First-principles data

Within HSEsol, BiN2F5 (space group Immm) (+1.2% shear strain between [010] and [100]) is found to have a calculated direct band gap of 4.585 eV. Rh3Ga (space group P63/mmc, No. 194) was studied in r2SCAN+SOC, where its formation energy per atom equals -0.32 eV/atom. Cs4RbCuO2Te (space group P4/mmm, No. 123) (shear strain of +1.12% between the [110] and [001] directions) was studied in HSE06, where its nearest-neighbor distance averaged over all atoms equals 2.689 Å, its shortest center-to-vertex distance in the Cu coordination polyhedron equals 1.799 Å and its longest Cu–neighbour distance in the first coordination sphere equals 1.799 Å. LiSr2CuO4 (space group P4/mmm, No. 123) was studied in B3PW91, where its calculated band gap equals 2.02 eV. Within SevenNet-0+D3(BJ) (machine-learned potential), LiAu2BiCl6 (space group R-3, No. 148) is found to have a min. optical phonon freq. at Γ (imag. as negative) of -37.81 cm⁻¹. Within PBEsol, K2CdO2 (space group I4/mmm, No. 139) is found to have a min. optical phonon freq. at Γ (imag. as negative) of 81.39 cm⁻¹, an ε∞ (isotropic average) of 3.280, a direction-averaged lattice contribution to the thermal conductivity at 300 K of 2.648 W/m·K, a lattice contribution to the thermal conductivity normal to the c axis at 300 K of 2.292 W/m·K, a c-axis lattice thermal conductivity at 300 K of 3.362 W/m·K and a direction-averaged lattice contribution to the thermal conductivity at 300 K with every element isotopically pure of 2.671 W/m·K. Within PBEsol, HfRhP (space group F-43m, No. 216) is found to have a conduction-band effective mass of 0.56 m_e. NbTiC2 (space group Pmmn, No. 59) was studied in PBEsol (remark: without LO-TO splitting), where its highest optical phonon frequency at Γ equals 655 cm⁻¹.